Simulation summary

At the DD-RSH-CAM level, the Si_Se defect in 2H-tungsten(IV) selenide shows a distance from the Si atom to its nearest neighbour, W (charge 0) of 2.40 Å, a displacement of the Si atom from the lattice site (charge 0) of 0.28 Å, a distance from the Si atom to its nearest neighbour, W (charge -1) of 2.46 Å and a displacement of the Si atom from the lattice site (charge -1) of 0.07 Å.